Simulation summary

Crystal & Space group & Method & Energy of mixing from In2GaAl3N6 and In2GaSc3N6 in the P31m structure [meV/atom] & Hole mass (harmonic mean over directions) [m_e] \\
\hline
In2GaScAl2N6 & Cm & PBE & -8.450 & 0.606 \\